First-principles data

According to r2SCAN+rVV10//rev-vdW-DF2, the surface reaction MoH* + H* = Mo* + H2* on the (321) facet of Mo (remark: this method puts whole depositions too far uphill) has a ΔrE for separately adsorbed species of 1.15 eV.